Calculated properties

[HISS] substitutional N on the O site in amorphous In-Zn-O (In:Zn = 1:5), O site, originally CN = 4 with r(O–Zn) = 1.94, 1.94, 2.03, 2.14 Å (remark: a learned potential made the glass; not checked against measurements, and a related check on crystals missed; one site in one model): charge-state transition level (+/-) under the CBM = 0.96 eV, charge-state transition level (+/-) referenced to the VBM = 1.91 eV
[DD-PBE0] O interstitial in amorphous In-Ga-Zn-O (In:Ga:Zn = 3:1:1), at a site where it rests at charge 0 as a peroxide ion, with O bonded to Ga at 1.95 Å, Zn at 2.14 Å, In at 2.30 Å, and O bonded to Zn at 2.09 Å, In at 2.26 Å, In at 2.43 Å (remark: a learned potential made the glass; not checked against measurements, and a related check on crystals missed; one site in one model; includes a lasting rearrangement of the glass): charge-state transition level (0/2-) under the CBM = 1.14 eV, charge-state transition level (0/2-) referenced to the VBM = 1.87 eV